Simulation summary

Formula, Symmetry, Case, Theory, Remark, Surface energy [J/m²]
In2GaAlP4, P3m1, "(11-20) surface, 6.1 Å film", PBEsol, doubtful: it includes the strain energy of another functional's geometry, 0.8
MoNb(100), "P2/m, No. 10", film thickness 9.3 Å, MACE-MPA-0 (machine-learned potential), -, 2.9